Within r2SCAN, Ba2MgZn [P4/mmm] is found to have an imaginary part of the dielectric constant due to interband transitions at 3 eV of 6.2 and an imaginary part of the dielectric constant due to interband transitions at 5 eV of 2.2.
Ni3Pt2 [I4/mmm] was studied in r2SCAN, where its CIELAB lightness L* equals 86, its CIELAB red-green coordinate a* equals 2, its yellowness (b*) equals 2 and its CIELAB chroma equals 3.
cubic CaLaMgZn [F-43m, cubic] was studied in r2SCAN, where its imaginary part of the dielectric constant due to interband transitions at 3 eV equals 6.1 and its imaginary part of the dielectric constant due to interband transitions at 5 eV equals 4.6.
Within r2SCAN, YbIrSb [Pnma] is found to have a main component Vzz of the EFG tensor at Sb of 10.8 ×10²¹ V/m², a η of the EFG at Sb of 0.06, an absolute value of eQV_zz/h at the antimony nucleus of 142 MHz and a highest Sb NQR frequency of 42.5 MHz.